Task: estimate the r2SCAN+rVV10 result for the (101) surface of chalcopyrite CuGaTe2 (I-42d) (ending in Cu over Te, from the bulk band edges).
Answer: electron affinity 3.96 eV

Task: estimate the r²SCAN result for beta-CuAgPO₄ (001) (terminated by Ag over O, from the bulk band edges).
Answer: electron affinity 4.88 eV

Task: estimate the r²SCAN result for Zn₆Ba₃Si₄TeO₂₀ (010) (C2/m) (terminated by Zn over 2 O, from the bulk band edges).
Answer: electron affinity 1.96 eV

Q: What does HSE give for VSiF₆ (101̄4) (R3̄) (terminated by F over F and VSiF₂, from the bulk band edges)?
A: The electron affinity is 1.61 eV.

Q: What does HSE give for MoSr₂O₄ (001) (Pbca) (terminated by a half-occupied layer of O over O, Sr₂Mo, O, 2 O and O, from the bulk band edges)?
A: The electron affinity is 2.57 eV.

Task: estimate the HSE result for ordered AgGaTe₁.₅Se₀.₅ (001) (C2) (terminated by Te over Ga, from the bulk band edges).
Answer: electron affinity 4.31 eV

Task: estimate the r²SCAN result for Sn₂AgYS₄ (100) (P2/m) (terminated by a half-occupied layer of AgSn over 2 S, from the bulk band edges).
Answer: electron affinity 3.15 eV

Task: estimate the HSE result for InSbS₄ (001) (P2/m) (terminated by 2 S over InSb, from the bulk band edges).
Answer: electron affinity 5.81 eV

Q: What does HSE give for the (01-18) surface of ZnInAsTe (R3m) (ending in InAs over ZnTe, from the bulk band edges)?
A: The electron affinity is 4.25 eV.

Q: What does HSE give for SnNa₄O₄ (22̄1) (P1̄) (terminated by NaO (out of SnNa4O4) over Na3SnO3 (out of SnNa4O4) and SnNa4O4, from the bulk band edges)?
A: The electron affinity is 2.00 eV.

Task: estimate the HSE result for AlAgSeS (010) (Cc) (terminated by AgSe over Al, from the bulk band edges).
Answer: electron affinity 3.87 eV

Q: What does HSE give for the (311) surface of VIrGe (F-43m) (ending in Ir over Ge, from the bulk band edges)?
A: The electron affinity is 3.83 eV.